Computed values

clean (10-10)-oriented GaN surface, C atom (in C2H5S; bonded to 3 H and C) of reacted EtSH (split into C2H5S (on Ga) and H (on N)), adsorbed at an areal density of 1.01/nm² by r2SCAN on r2SCAN+rVV10 geometries (remark: other products may be lower) -> Bader charge of C (ground state) 0.03 e, Bader charge of C (with the core hole, counting its charge) -1.07 e, adsorbate's gain of Bader electrons with the core hole (which overstates the charge transfer) 0.17
bare Si(100) in the p(2×2) buckled-dimer reconstruction, C atom (in CH3; bonded to 3 H, and to Si of the surface) of reacted GaMe3 (split into C2H6Ga (on Si) and CH3 (on Si)), adsorbed at an areal density of 0.85/nm² by r2SCAN on r2SCAN+rVV10 geometries (remark: other products may be lower) -> Bader charge of C (ground state) -0.65 e, Bader charge of C (with the core hole, counting its charge) -1.39 e, adsorbate's gain of Bader electrons with the core hole (which overstates the charge transfer) 0.23
α-quartz SiO2(0001) with 9.7 geminal silanols per nm², C atom (in C12H33N4Zr; bonded to 3 H and C; C-C 1.52 Å; one of 3 alike) of reacted Zr(NEtMe)4 (turned into C12H33N4Zr (with H from the slab, on O)), coverage 0.70 per nm² by r2SCAN on r2SCAN+rVV10 geometries (remark: other products may be lower) -> Bader charge of C (ground state) -0.03 e, Bader charge of C (with the core hole, counting its charge) -1.12 e, adsorbate's gain of Bader electrons with the core hole (which overstates the charge transfer) 0.06
bare (111)-oriented iridium surface, C atom (bonded to H and C, and to 2 Ir of the surface; one of 2 alike) of intact adsorbed C2H2, adsorbed at an areal density of 0.98/nm² by r2SCAN on r2SCAN+rVV10 geometries -> Bader charge of C (ground state) -0.20 e, Bader charge of C (with the core hole, counting its charge) -1.10 e, adsorbate's gain of Bader electrons with the core hole (which overstates the charge transfer) 1.03
clean (110)-oriented RuAl surface, C atom (in C11H22HfN3; bonded to 3 H and N; one of 6 alike) of reacted HfCp(NMe2)3 (split into C11H22HfN3 (on Al and Ru) and H (on Ru)), adsorbed at an areal density of 1.00/nm² by r2SCAN on r2SCAN+rVV10 geometries (remark: other products may be lower) -> Bader charge of C (ground state) 0.32 e, Bader charge of C (with the core hole, counting its charge) -0.80 e, adsorbate's gain of Bader electrons with the core hole (which overstates the charge transfer) 0.55, range of the initial-state C 1s shifts over the like atoms (highest less lowest) 0.26 eV
O(2×2)/Ru(0001) surface with hcp-site O at 1/4 ML coverage, C atom (in C5CrO5; bonded to O and Cr; one of 3 alike) of reacted Cr(CO)6 (split into C5CrO5 (on Ru) and CO (on Ru)), adsorbed at an areal density of 0.99/nm² by r2SCAN on r2SCAN+rVV10 geometries (remark: other products may be lower) -> Bader charge of C (ground state) 0.96 e, Bader charge of C (with the core hole, counting its charge) 0.35 e, adsorbate's gain of Bader electrons with the core hole (which overstates the charge transfer) 0.93, range of the initial-state C 1s shifts over the like atoms (highest less lowest) 0.13 eV
bare Cu(111), C atom (in C5H5; bonded to H and 2 C) of the adsorbed product of the step RuCp2 → Ru(C5H5)* + C5H5*, coverage 1.14 per nm² by r2SCAN on r2SCAN+rVV10 geometries (remark: the product may have lower forms) -> Bader charge of C (ground state) -0.18 e, Bader charge of C (with the core hole, counting its charge) -1.23 e, adsorbate's gain of Bader electrons with the core hole (which overstates the charge transfer) 0.73
bare Rh(111), C atom (in C2H5S; bonded to 3 H and C) of reacted EtSH (split into C2H5S (on Rh) and H (on Rh)), coverage 1.01 per nm² by r2SCAN on r2SCAN+rVV10 geometries (remark: other products may be lower) -> Bader charge of C (ground state) 0.01 e, Bader charge of C (with the core hole, counting its charge) -1.12 e, adsorbate's gain of Bader electrons with the core hole (which overstates the charge transfer) 0.51
gaseous tricarbonyl(2,3-dimethylbutadiene)ruthenium (Ru(dmbd)(CO)3), C atom (bonded to 3 H and C; one of 2 alike), free molecule by r2SCAN on r2SCAN+rVV10 geometries -> Bader charge of C (ground state) 0.10 e, Bader charge of C (with the core hole, counting its charge) -1.12 e
hydroxylated α-Al2O3(0001), with 15.3 bridging OH per nm², C atom (bonded to 3 H and N; one of 4 alike) of intact adsorbed Zr(NEtMe)4, coverage 0.73 per nm² by r2SCAN on r2SCAN+rVV10 geometries -> Bader charge of C (ground state) 0.34 e, Bader charge of C (with the core hole, counting its charge) -0.79 e, adsorbate's gain of Bader electrons with the core hole (which overstates the charge transfer) 0.08, range of the initial-state C 1s shifts over the like atoms (highest less lowest) 0.50 eV
hydroxylated m-ZrO2(-111) slab with 4.5 bridge-bonded OH per nm² of surface, C atom (bonded to 2 C and O) of intact adsorbed hexafluoroacetylacetone (enol), adsorbed at an areal density of 0.75/nm² by r2SCAN on r2SCAN+rVV10 geometries (remark: at best metastable, as a reacted form is lower; a bond of the surface opens) -> Bader charge of C (ground state) 0.43 e, Bader charge of C (with the core hole, counting its charge) -0.52 e, adsorbate's gain of Bader electrons with the core hole (which overstates the charge transfer) 0.20
bare (110)-oriented molybdenum surface, C atom (bonded to H, 2 C and Co; one of 5 alike) of intact adsorbed CoCp(CO)2, adsorbed at an areal density of 0.89/nm² by r2SCAN on r2SCAN+rVV10 geometries -> Bader charge of C (ground state) -0.17 e, Bader charge of C (with the core hole, counting its charge) -1.25 e, adsorbate's gain of Bader electrons with the core hole (which overstates the charge transfer) 0.75, range of the initial-state C 1s shifts over the like atoms (highest less lowest) 0.20 eV
bare monoclinic-phase HfO2 (001) substrate, C atom (in C3H9Si; bonded to 3 H and Si; one of 3 alike) of reacted SiMe3Cl (split into C3H9Si (on O) and Cl (on Hf)), adsorbed at an areal density of 0.95/nm² by r2SCAN on r2SCAN+rVV10 geometries (remark: the surface is metastable, as it has a lower form; other products may be lower) -> Bader charge of C (ground state) -0.71 e, Bader charge of C (with the core hole, counting its charge) -1.42 e, adsorbate's gain of Bader electrons with the core hole (which overstates the charge transfer) 0.11, range of the initial-state C 1s shifts over the like atoms (highest less lowest) 0.19 eV
clean (111) facet of bixbyite-structured In2O3, C atom (in C2H3O2; bonded to 2 O and C) of reacted acetic acid (split into C2H3O2 (on In) and H (on O)), adsorbed at an areal density of 0.56/nm² by r2SCAN on r2SCAN+rVV10 geometries (remark: other products may be lower) -> Bader charge of C (ground state) 1.64 e
clean (100)-oriented TiN surface, C atom (bonded to 2 H, N and C; one of 3 alike) of intact adsorbed NEt3, adsorbed at an areal density of 0.86/nm² by r2SCAN on r2SCAN+rVV10 geometries (remark: the hole is probably overscreened in this small cell) -> Bader charge of C (with the core hole, counting its charge) -0.78 e, adsorbate's gain of Bader electrons with the core hole (which overstates the charge transfer) 0.52
Ta [Im-3m], C interstitial at the (112) coherent twin boundary, laterally displaced from the ideal structure by DFT-r2SCAN -> Bader charge of C (on the lowest site in the fault) -2.00 e, distance from C to its nearest atom (on the lowest site in the fault) 2.028 Å, Bader charge of C (far from the fault) -1.97 e, distance from C to its nearest atom (far from the fault) 1.976 Å, relaxation volume (far from the fault) 8.6 Å³